When C5H4N2O4Zn [P21/c] is calculated with r2SCAN+rVV10, the C46 is -3.7 GPa. We ran r2SCAN+rVV10 on PdO2F2 [P-1] and found that its C44 is 26.0 GPa, its C55 is 22.9 GPa, its C66 is 19.5 GPa, its C14 is -3.1 GPa, its C15 is -5.0 GPa and its C16 is 8.1 GPa.